a free-standing (001) film of 6 cation layers cut from antipolar orthorhombic (Pbca) ZrO2, indexed on a 10.1 × 5.3 × 5.1 Å cell, at +3% biaxial strain, bare
functional: r2SCAN+rVV10
remark: not checked against measurements; it may have no barrier to the lower form; only metastable
surface stress along the 5.42 Å cell edge (tensile positive): -3.21 N/m
surface stress component perpendicular to the 5.42 Å axis (positive in tension): -4.96 N/m
absolute shear surface stress along the 5.42 Å lattice vector: 0.53 N/m